Calculated properties

crystal & space group & case & theory & Bader charge of Zn (on the site nearest the fault plane) [e] & distance from Zn to its nearest atom (on the site nearest the fault plane) [Å] & Bader charge of Zn (far from the fault) [e] & distance from Zn to its nearest atom (far from the fault) [Å] & relaxation volume (far from the fault) [Å³] \\
\hline
Ta & Im$\bar{3}$m, No. 229 & Zn solute atom at an Ta lattice site, coherent TB on (112),, after shear displacement parallel to the boundary plane, starting from the ideal structure & r²SCAN & -0.59 & 2.824 & -0.62 & 2.862 & -3.3 \\